First-principles data

an N vacancy with added F near the interface of Al2O3 on GaN(0001), 6.2 Å into the GaN from interface 2, the N face, (000-1), of GaN against Al2O3 by HSE06 (remark: one site in one model; not checked against measurements) => binding energy (positive if bound) relative to interstitial F 5.1 Å into the GaN (Fermi level at the VBM of GaN) 5.50 eV, binding energy (positive if bound) relative to interstitial F 5.1 Å into the GaN (Fermi level at mid-gap of GaN) 4.68 eV, binding energy (positive if bound) relative to interstitial F 5.1 Å into the GaN (Fermi level at the CBM of GaN) 2.33 eV